Simulation summary

Within PBEsol on r2SCAN+rVV10 geometries, (Y, Sb) co-doped rutile TiO₂ with 1 Y and 1 Sb on Ti sites in 8 formula units (lowest-energy configuration found, zero stress, space group C2/m, axes of the ideal rutile cell with a ≤ b) (remark: not checked against measurements) is found to have a site-averaged aa component of the Y Born effective charge tensor of 4.19 e, an average Born dynamical charge of Y along b of 4.19 e, an average Born effective charge of Y along the c axis of 5.19 e, a site-averaged aa component of the O Born effective charge tensor of -2.70 e, an average Born dynamical charge of O along b of -2.70 e and an average Born effective charge of O along the c axis of -3.08 e.